Simulation summary

With DFT (r2SCAN), we obtain for interstitial O in non-crystalline Ga-Zn oxide of metal ratio Ga:Zn = 1:5 (charge -2, as an oxide ion, with O bonded to Zn at 2.00 Å, Zn at 2.06 Å, Zn at 2.17 Å, Zn at 2.27 Å, Zn at 2.44 Å) (remark: a learned potential made the glass) a highest harmonic wavenumber of the defect with the host atoms frozen of 429 cm^-1 and a net charge on that O (Bader partitioning) of -1.31 e.
Calculations on F interstitial in amorphous In-Ga-Zn-O (In:Ga:Zn = 3:1:2) (charge -1, as a fluoride ion, with F bonded to In at 2.18 Å, Ga at 2.32 Å, In at 2.34 Å, Zn at 2.50 Å) with DFT (r2SCAN) (remark: a learned potential made the glass) yield a highest harmonic wavenumber of the defect with the host atoms frozen of 367 cm^-1 and a net charge on that F (Bader partitioning) of -0.81 e.
With DFT (r2SCAN), we obtain for chlorine incorporated in place of oxygen in an amorphous oxide of In, Ga and Zn in the atomic ratio 1:1:2 (charge +1, as a chloride ion, with Cl bonded to Zn at 2.32 Å, In at 2.53 Å, Zn at 2.72 Å) (remark: a learned potential made the glass) a highest harmonic wavenumber of the defect with the host atoms frozen of 249 cm^-1 and a net charge on that Cl (Bader partitioning) of -0.63 e.
Calculations on Cl on O's site in amorphous In-Zn oxide (In:Zn = 1:3) (charge +1, as a chloride ion, with Cl bonded to Zn at 2.30 Å, In at 2.60 Å, In at 2.62 Å, Zn at 2.77 Å) with DFT (r2SCAN) (remark: a learned potential made the glass) yield a highest harmonic wavenumber of the defect with the host atoms frozen of 305 cm^-1 and a net charge on that Cl (Bader partitioning) of -0.66 e.
Calculations on interstitial Cl in non-crystalline In-Ga oxide of metal ratio In:Ga = 3:1 (charge -1, as a chloride ion, with Cl bonded to In at 2.63 Å, In at 2.63 Å, In at 2.75 Å, In at 2.85 Å) with DFT (r2SCAN) (remark: a learned potential made the glass) yield a highest harmonic wavenumber of the defect with the host atoms frozen of 242 cm^-1 and a net charge on that Cl (Bader partitioning) of -0.67 e.
With DFT (r2SCAN), we obtain for amorphous indium gallium oxide (1:5 In:Ga) with one O replaced by Cl (charge +1, as a chloride ion, with Cl bonded to Ga at 2.35 Å, Ga at 2.43 Å, Ga at 2.47 Å) (remark: a learned potential made the glass) a highest harmonic wavenumber of the defect with the host atoms frozen of 307 cm^-1 and a net charge on that Cl (Bader partitioning) of -0.66 e.
Calculations on interstitial Cl in non-crystalline In-Zn oxide of metal ratio In:Zn = 5:1 (charge -1, as a chloride ion, with Cl bonded to In at 2.65 Å, In at 2.74 Å, In at 2.82 Å, In at 2.93 Å) with DFT (r2SCAN) (remark: a learned potential made the glass) yield a highest harmonic wavenumber of the defect with the host atoms frozen of 225 cm^-1 and a net charge on that Cl (Bader partitioning) of -0.68 e.